DFT results

## Ni2O(OH)2 in R-3m
HSE06+D3 results
formation energy from the elements: -1.3 eV atom⁻¹